Simulation summary

* SrZrPI (R3m): v2-sregTM calculated electronic band gap 0.0 eV